DFT results

We ran r²SCAN+U+rVV10 on orthorhombic Ba4CaScRuMoO12 in Pmmn, No. 59 and found that its stabilisation energy of spiral magnetic order with respect to the lowest-energy collinear order is 2.9 meV per magnetic atom, its spin-spiral rotation angle per unit length is 194 ° per nm, its spin-spiral period is 19 Å and its spin-spiral turn angle between the closest neighbors that turn, measured from collinear alignment is 67 °.
We ran r²SCAN on BaRuO4 in I41/amd and found that its stabilisation energy of spiral magnetic order with respect to the lowest-energy collinear order is 1.6 meV per magnetic atom, its spin-spiral rotation angle per unit length is 311 ° per nm, its spin-spiral period is 12 Å and its spin-spiral turn angle between the closest neighbors that turn, measured from collinear alignment is 61 °.
When orthorhombic CuSiO3 (copper(II) metasilicate) in Pmma, No. 51 is calculated with r²SCAN+U, the stabilisation energy of spiral magnetic order with respect to the lowest-energy collinear order is 0.3 meV per magnetic atom.
When tetragonal FeAl (iron monoaluminide) in P4/mmm, No. 123 is calculated with r²SCAN, the stabilisation energy of spiral magnetic order with respect to the lowest-energy collinear order is 0.0 meV per magnetic atom, the spin-spiral rotation angle per unit length is 0 ° per nm, the spin-spiral turn angle between the closest neighbors that turn, measured from collinear alignment is 0.00 ° and the fraction of the spin-twist energy cost canceled by competing exchange interactions is 75 %.
We ran r²SCAN on trigonal MnCoNi2Si2 in P-3m1, No. 164 and found that its stabilisation energy of spiral magnetic order with respect to the lowest-energy collinear order is 0.0 meV per magnetic atom, its spin-spiral rotation angle per unit length is 0 ° per nm and its spin-spiral turn angle between the closest neighbors that turn, measured from collinear alignment is 0.00 °.
When orthorhombic Ba4MgScRuMoO12 in Pmmn, No. 59 is calculated with r²SCAN+U+rVV10, the stabilisation energy of spiral magnetic order with respect to the lowest-energy collinear order is 2.3 meV per magnetic atom, the spin-spiral rotation angle per unit length is 180 ° per nm, the spin-spiral period is 20 Å and the spin-spiral turn angle between the closest neighbors that turn, measured from collinear alignment is 77 °.
We ran r²SCAN+U on CoMnAlO4 in Imma and found that its stabilisation energy of spiral magnetic order with respect to the lowest-energy collinear order is 0.0 meV per magnetic atom, its spin-spiral rotation angle per unit length is 0 ° per nm and its spin-spiral turn angle between the closest neighbors that turn, measured from collinear alignment is 0.00 °.
When YFe4Al8 in I4/mmm is calculated with r²SCAN, the stabilisation energy of spiral magnetic order with respect to the lowest-energy collinear order is 0.0 meV per magnetic atom, the spin-spiral rotation angle per unit length is 0 ° per nm, the spin-spiral turn angle between the closest neighbors that turn, measured from collinear alignment is 0.00 ° and the fraction of the spin-twist energy cost canceled by competing exchange interactions is 10 %.